Compound  Case  Functional  Remark  Instantaneous force on the projectile [eV/Å]  d(projectile–nearest Si) [Å]  Depth of the projectile relative to the highest host atom (positive below, negative above) [Å]  Kinetic energy (KE) of the impinging particle [eV]
silicon (100) (clean p(2×2) buckled-dimer starting surface, added fluorine coverage 13.5 nm⁻²)  one impact of a neutral 5 eV H atom, incident along the normal, aimed at a point 0.1 Å from the highest Si atom, on a line that passes 1.30 Å from F 0.8 Å above the top and 1.50 Å from F 0.6 Å above the top, slab at 0 K, at the moment of the greatest force on the projectile  r2SCAN molecular dynamics  one trajectory, not a mean  18.4  1.11  -1.10  0.66